First-principles data

When the (001) surface plane of GaMnGe [I4/mmm] (17.2 Å film) is calculated with GGA-PBEsol, the DOS within ~0.2 eV of E$_{F}$ is 0.669 states/eV per atom, the degree of spin polarisation around E$_{F}$ is -33.99 % and the maximum local spin moment is 2.038 μ_B.
We ran r²SCAN on the (100) surface plane of VNb$_{2}$HfC$_{4}$ [I4/mmm] (4.4 Å film) and found that its DOS within ~0.2 eV of E$_{F}$ is 0.405 states/eV per atom.
We ran GGA-PBEsol on SrAg₂GeSi(100) [I4mm] (d_slab = 6.6 Å) and found that its DOS within ~0.2 eV of E$_{F}$ is 0.411 states/eV per atom.
When the (001) surface plane of NiHf$_{2}$C [Cmcm] (8.4 Å film) is calculated with HSE, the DOS within ~0.2 eV of E$_{F}$ is 0.353 states/eV per atom.
When a nanosheet of VMo$_{2}$Se$_{5}$Te [Cm] (2 layers) is calculated with r2SCAN+D3(BJ), the DOS within ~0.2 eV of E$_{F}$ is 0.123 states/eV per atom, the degree of spin polarisation around E$_{F}$ is -23.09 % and the maximum local spin moment is 0.912 μ_B.
We ran BEEF-vdW on a (100) thin film of AgMgSr$_{6}$ (about 9 Å thick ({110} on the underlying tetragonal axes), with In for the outermost Mg) (remark: doubtful) and found that its DOS within ~0.2 eV of E$_{F}$ is 1.321 states/eV per atom.
We ran GGA-PBEsol on the (110) surface plane of Nb$_{2}$Ti$_{2}$CN$_{3}$ [P4mm] (4.3 Å film) and found that its DOS within ~0.2 eV of E$_{F}$ is 0.609 states/eV per atom.
When the (001) surface of Pd6CuGa5 [P2/m] (12.3 Å film) is calculated with GGA-PBEsol, the DOS within ~0.2 eV of E$_{F}$ is 0.418 states/eV per atom.
We ran HSE12s on the (010) surface of LaZn5Ga2 [Immm] (14.1 Å film) and found that its DOS within ~0.2 eV of E$_{F}$ is 0.261 states/eV per atom.
When a (11-20) film of PdSnSe2 (about 8 Å thick (on the ordered crystal's own axes)) is calculated with GGA-PBEsol, the DOS within ~0.2 eV of E$_{F}$ is 0.632 states/eV per atom.
We ran r2SCAN+SOC on the (101) surface plane of In$_{5}$YLa$_{4}$ [P4/mmm] (11.2 Å film) and found that its DOS within ~0.2 eV of E$_{F}$ is 0.910 states/eV per atom.
When the (010) surface plane of Ir$_{2}$CaB$_{2}$ [Fddd] (6.9 Å film) is calculated with rMS-RPBEl, the DOS within ~0.2 eV of E$_{F}$ is 0.404 states/eV per atom.